First-principles data

crystal  symmetry  system  theory  result
orthorhombic GeMn₂O₄  Pbam, no. 55  -  r2SCAN+U  shear modulus 73 GPa; Young's modulus 194 GPa
BaSrCu2TeSeF2  P4/nmm  -  HSE  calculated band gap 2.2 eV
orthorhombic AsInMg₂Te₂  Cmc2₁, no. 36  -  r2SCAN+rVV10  magnetic moment 0.0 μB per atom
orthorhombic CoMn₃MoN₅  Pnma, no. 62  -  r²SCAN  calculated band gap 0.0 eV
orthorhombic CdS₂  Pbca, no. 61  -  HSE  calculated least direct gap 2.11 eV; calculated band gap with spin-orbit coupling 1.96 eV
trigonal Cu₂I₄Mg  P3̄m1, no. 164  -  r2SCAN+rVV10  magnetic moment 0.0 μB per atom
rhombohedral Al₃Hf₂Mn  R3̄m, no. 166  -  r²SCAN  calculated band gap 0.0 eV
monoclinic GaO₆VY₂  P2₁/c, no. 14  -  r²SCAN  shear modulus 91 GPa; Young's modulus 238 GPa
Ba3Ti3O6(BO3)2  P-62m  (21-31) surface  r²SCAN  surface energy 1.1 J/m²
orthorhombic B₄La₅N₉  Pbcm, no. 57  -  the study of doping limits (r2SCAN, against HSE06's band edges)  n-type doping limit below the conduction-band bottom -0.58 eV; p-type doping limit above the valence-band top 0.75 eV; higher doping limit 0.75 eV
orthorhombic N₄Zr₃  -  -  r²SCAN  mean surface energy of the equilibrium shape 1.76 J/m²; share of the equilibrium shape on its main form of face 26 %; flatness of the equilibrium shape 1.08; elongation of the equilibrium shape 1.02; sphericity of the equilibrium shape 0.94; formation energy of a 5 nm particle -1.631 eV per atom
monoclinic CNi₃₂Si₁₆Zr₈  C2/m, no. 12  spin polarisation off  r²SCAN  density 7.19 g/cm³; cohesive energy 5.47 eV/atom; states at Fermi level 0.699 per eV per atom
monoclinic Co₂PtRh  P2/m, no. 10  -  r²SCAN  magnetic moment 1.4 μB per atom
tetragonal AlIr₂Sb₂Ta  I4̄2d, no. 122  (102) surface  r2SCAN+rVV10  surface energy 1.8 J/m²
rhombohedral F₂₄InNa₆RbZn₈  R3, no. 146  -  r2SCAN+rVV10  formation energy -2.7 eV per atom
monoclinic I₂O₆Zn  P2₁, no. 4  -  PBE0  magnetic moment 0.0 μB per atom